compound	method	remark	relaxed-ion inverse interface capacitance [m²/F]	relaxed-ion interfacial contribution to the equivalent oxide thickness [Å]
ScAl3N4 (010) on top of Ag (111)	r²SCAN+rVV10	an idealized interface; this method failed its lab check	-1.0	-0.4
triclinic HfZrO4 (101) on top of Ag (110)	r²SCAN+rVV10	an idealized interface; this method failed its lab check	2.4	0.8
hexagonal BN (0001) on top of Pd (111)	r²SCAN+rVV10	an idealized interface; this method failed its lab check	-2.8	-1.0
trigonal Si3N4 (10-10) on top of Ir (100), which rearranged	r²SCAN+rVV10	an idealized interface; this method failed its lab check	-1.1	-0.4
YAlO3 (110) on top of Ti (0001), which rearranged	r²SCAN+rVV10	an idealized interface; this method failed its lab check	0.0	0.0
MgO (100) on top of Cu (111)	r²SCAN+rVV10	an idealized interface; this method failed its lab check	-2.1	-0.7
SrF2 (111) on top of NiAl (111)	r²SCAN+rVV10	an idealized interface; this method failed its lab check	-0.3	-0.1
Fm-3m SrF2(110) on Fm-3m Pd(110)	r²SCAN+rVV10	an idealized interface; this method failed its lab check	0.7	0.2